Simulation summary

HSE06 on r2SCAN geometries gives an O atom (bonded to 1 In, 1 Ga and 1 Zn at 1.82 to 2.10 Å) in InGaZnO4 in a low-density amorphous state at 5.53 g/cm³ (defect-free, quenched sample 2) (remark: such values missed their lab check; a learned potential made the glass; the sign means little, as η is near 1) a NQCC C_Q for ¹⁷O of 5.06 MHz.